Computed values

monoclinic HfO2(010) sandwiched between Pt(111) electrodes, C on O's site (1.3 Å outside the electrode's outer plane; nearest its centre are C at 0.0 Å, Pt at 2.0 Å and Pt at 2.0 Å) in a stack by PBEsol on r²SCAN geometries (remark: atoms' shifts narrowly missed their lab check; one small model of the interface; atoms move off their sites) → initial-state Pt 4f XPS shift produced by the defect at a single atomic site 3.7 Å from its center -0.01 eV, initial-state O 1s XPS shift produced by the defect at a single atomic site 3.7 Å from its center 0.30 eV, initial-state O 1s XPS shift produced by the defect at a single atomic site 3.8 Å from its center 0.03 eV, initial-state Pt 4f XPS shift produced by the defect at a single atomic site 3.9 Å from its center -0.07 eV